Computed values

- bare (0001)-oriented β-Si₃N₄ surface, C atom (bonded to H and 2 C, and to Si of the surface) of intact adsorbed Ru(EtCp)2, adsorbed at a surface density of 0.67 × 10¹⁴ per cm²: PBEsol ΔSCF on r2SCAN+rVV10 geometries (remark: not checked against measurements; the surface is metastable, as it has a lower form; partly dissociated, with a bond stretched by over 18%) core-level C 1s binding-energy shift (relative to C bonded to H, 2 C and Ru in gaseous Ru(EtCp)2, 1.43, 1.43 and 2.18 Å from its heavy neighbours) -0.23 eV